Simulation summary

triclinic Ga1 Ge1 Na1 S1 Se3 (P1) by PBEsol → conduction-band effective mass 0.33 m_e